Crystal, Method, Longest C-H bond length within the adsorbate [Å]
CH4 surface species on ScSi(010) with Sc and Si in the topmost layer (axis lengths c < a < b), rev-vdW-DF2, 1.11